Heusler FeCo2Ge (Fm-3m) (-3% biaxial strain in the (110) plane) was studied in SOGGA, where its atomic volume equals 10.8 Å³/atom.
Pb4CdTe5 (C2/m) (at 6 GPa) was studied in GFN1-xTB (tight binding), where its atomic volume equals 28.0 Å³/atom.
PbMg2Se2Te (Immm) (+1.5% uniaxial strain along [001]) was studied in MACE-MPA-0 (machine-learned potential), where its atomic volume equals 26.4 Å³/atom.
Within MACE-MPA-0 (machine-learned potential), PtFeBa2O6 (No. 225) (ε_biax = +0.8% in the (110) plane) is found to have an atomic volume of 13.6 Å³/atom.